Formula	Space group	Case	Theory	Formation enthalpy [eV per atom]	measured
ZrFe$_5$Si$_3$ (zirconium iron silicide)	P6$_3$/m, No. 176	-	r2SCAN	-0.34	-
SrLa2Ta2N6	I4/mmm	-	r2SCAN	-1.53	-
SrLaZnRuO$_6$	P2$_1$, No. 4	-	r2SCAN	-2.39	-
K$_2$CeTe$_3$O$_{12}$	R-3m, No. 166	-	r2SCAN	-1.69	-
MgTi$_4$Co$_5$ intermetallic	P4/mmm, No. 123	-	r2SCAN	-0.32	-
Fe2Co3Al	P-3m1	-	PBEsol	-0.22	-
Gd$_3$Ag$_4$Cd$_2$ intermetallic	Amm2, No. 38	-	r2SCAN	-0.29	-
B2 CoGa	Pm-3m	no spin	r2SCAN	-0.16	CoGa (B2, Pm-3m): formation enthalpy = -71 kJ/mol
SnVO$_2$ (tin vanadium oxide)	C2/m, No. 12	-	r²SCAN+U	-1.83	-
MnPtSb	F-43m	-	r2SCAN	-0.61	-
Ag$_5$Zn$_4$Al intermetallic	P4/mmm, No. 123	-	r2SCAN	-0.03	-
HfAsTe	Immm, No. 71	-	r²SCAN+D4	-0.92	-
CaVO$_2$ (calcium vanadium oxide)	R-3m, No. 166	-	r²SCAN+U+rVV10	-2.73	-
SrMn$_2$F$_6$ (strontium manganese fluoride)	Pbcn, No. 60	-	r²SCAN+U	-3.38	-
Ce2Ru2Sn	Cmmm	-	r2SCAN	-0.56	-
RbYO$_2$ (rubidium yttrium oxide)	R-3m, No. 166	-	r2SCAN	-2.96	-
hexagonal GST-124	-	-	r²SCAN+rVV10	-0.10	formation enthalpy = -79.14 kJ/mol, or -0.1172 eV/atom (layered tetradymite-like, 298 K, silver-saturated, extrapolated from 455-505 K, EMF of galvanic cells)
La3InO6	Cmc21	-	HSE06	-3.04	-
Mn$_5$Ti(PO$_4$)$_6$	P1, No. 1	-	r²SCAN+U	-2.42	-
Pr4Mg5Ge6	Cmc21	-	r2SCAN	-0.72	-
FeSi-type osmium monosilicide	-	-	HSE06	-0.52	formation enthalpy = -65.2 kJ/mol (298 K)
Ca$_2$NdNbO$_6$ (calcium neodymium niobium oxide)	Pc, No. 7	-	r2SCAN	-3.36	-
ordered Sr$_{0.2}$Ca$_{0.8}$O	R-3m, No. 166	-	r2SCAN	-3.15	-
Sb$_2$AsS$_2$	C2/m, No. 12	-	r²SCAN+rVV10	-0.22	-
BaNi$_{12}$Si$_6$ (barium nickel silicide)	R-3m, No. 166	-	r2SCAN	-0.44	-
MnFe$_7$ intermetallic	I4/mmm, No. 139	-	r2SCAN	0.06	-
Ti$_5$Te$_4$ (titanium telluride)	I4/m, No. 87	-	r2SCAN	-0.79	-
kusachiite (bismuth cuprate)	-	-	r²SCAN+U+rVV10	-1.25	-
NiIrSi (nickel iridium silicide)	F-43m, No. 216	-	r2SCAN	-0.58	-
Ca$_2$NbO$_4$ (calcium niobium oxide)	Pbca, No. 61	-	r²SCANh	-3.08	-
VCr2C2	Cmc21	-	PBEsol	-0.33	-
FeBe3	I4/mmm	no spin	r2SCAN	-0.06	-